Formula; Space group; System; Method; Result
In2CrO6; P-31m; +3% uniaxial strain along [0001]; PBEsol; "lattice constant a 5.163 angstrom; length of lattice vector c 4.406 angstrom; mass density 6.164 g/cm3; ⟨dNN⟩ 1.915 angstrom; shortest O–neighbor distance in the first coordination shell 1.843 angstrom; first-shell O bond distance (max.) 1.843 angstrom"
monoclinic CoNi3GeSi3; Pm, #6; -; MACE-MPA-0 (machine-learned potential); "shear modulus (VRH average) 75.45 GPa; VRH-averaged elastic modulus E 196.3 GPa"